Computed values

bare Cu(111), reaction C8H20NSi* + H2 → SiMe2(nBu)(NMe2) + H* at a full inhibitor layer of butyl(dimethylamino)dimethylsilane (bound by SiMe2(nBu)(NMe2) → SiC8H20N* + ½ H2; 1.3 per nm²), 1.48 nm² cell | r2SCAN+rVV10 (remark: this method missed its lab check on layers' densities and losses) | activation barrier (from the adsorbed state) 0.62 eV | transition-state energy (relative to the separated reactants) 0.53 eV | largest barrier from a minimum on the path itself 1.13 eV | reaction energy (from the separated reactants to the adsorbed products) -0.92 eV | reaction energy (from the separated reactants to the separated products) 0.43 eV | desorption energy of the gaseous product 1.35 eV
θ-TaN(0001) surface with NH at full coverage in place of the next N layer, reaction N-H* + MoO2Cl2 → N-MoOCl2(OH)*, cell footprint 0.89 nm² | r2SCAN+rVV10 (remark: this method missed its lab check on barriers) | transition-state energy (relative to the separated reactants) -0.02 eV
a-Si3N4 with 4.3 NH2/nm² and 4.3 NH/nm², reaction N-H* + Co(iPr-amd)2 → N-Co(iPr-amd)* + HiPr-amd (Co(iPr-amd)2 = bis(N,N'-diisopropylacetamidinato)cobalt), cell footprint 2.33 nm² | optB88-vdW//r2SCAN+rVV10 (remark: not checked against measurements; its edge-sharing tetrahedra may be unusually reactive; one patch of a glass that a learned potential made; the slab has a lower form) | reaction energy (from the separated reactants to the adsorbed products) -1.43 eV | reaction energy (from the separated reactants to the separated products) -0.17 eV | reaction energy (from the separated reactants to the separated products, with the surface annealed) -0.33 eV | desorption energy of the gaseous product 1.25 eV
a-HfO2 slab with 6.7 surface OH per nm², reaction Hf(NMe2)4 → HfC8H24N4(H)* (in which the surface's O-H bond parts, with what it took from the surface in brackets; Hf(NMe2)4 = tetrakis(dimethylamido)hafnium) at a full inhibitor layer of p-toluidine (bound by toluidine + OH* → C7H8N* + H2O; 4.2 per nm²), 1.19 nm² supercell, gas pressure 10 Pa | transition-state theory on rev-vdW-DF2//r2SCAN+rVV10 (remark: not checked against measurements; a higher saddle may lie on the way; one patch of a glass that a learned potential made; with estimated vibrations) | Arrhenius activation energy of the reaction from the adsorbed state (250 °C) 3.14 eV | log10 of the rate constant of the reaction from the adsorbed state in s⁻¹ (250 °C) -20.3 | log10 of the forward rate per site in s⁻¹, ignoring the reverse reaction (250 °C) -30.8
H-terminated Si0.5Ge0.5(100)-(2×1) (one H per dimer atom), reaction MoF6 → MoF5* + F* (opening one of the surface's Si-Ge bonds), cell footprint 1.22 nm² | optB88-vdW//r2SCAN+rVV10 (remark: not checked against measurements; one random arrangement of the alloy) | reaction energy (from the separated reactants to the adsorbed products) -0.65 eV
non-crystalline RuO2 skin on Ru(0001) carrying 3.8 OH groups per nm² (native oxide of ruthenium, modelled), inhibitor layer of 3-hexyne (bound by hexyne → C6H10*), cell footprint 1.57 nm² | r2SCAN+rVV10 (remark: this method missed its lab check on layers' densities and losses; one more molecule would fit; one patch of a glass that a learned potential made) | saturation coverage (until sites run out or further molecules gain over 0.5 eV less than the first) 0.6 molecules per nm²
(0001)-oriented wurtzite ZnO with a hydroxyl-terminated surface carrying 5.6 bridged OH groups/nm², reaction Ru(tmm)(CO)3 → RuC7H6O3* (in which the surface's O-H bond parts; Ru(tmm)(CO)3 = tricarbonyl(trimethylenemethane)ruthenium) at a full inhibitor layer of (dimethylamino)trimethylsilane (bound by SiMe3(NMe2) + H* → SiC3H9* + C2H7N; 2.8 per nm²), less one molecule per cell,, cell footprint 1.44 nm² | ωB97M-V//r2SCAN+rVV10 (remark: not checked against measurements; the polar slab has an unscreened field) | transition-state energy (relative to the separated reactants) 0.08 eV | activation barrier (from the adsorbed state) 0.99 eV
clean (0001) facet of Ru, reaction RuO4 → RuO4* (between the inhibitors) at a full inhibitor layer of 1-octanethiol (bound by OctSH → C8H17S* + ½ H2; 5.7 per nm²), cell footprint 1.57 nm² | r2SCAN+rVV10 (remark: not checked against measurements; the inhibitors move aside, over an unknown barrier) | reaction energy (from the separated reactants to the adsorbed products) -2.37 eV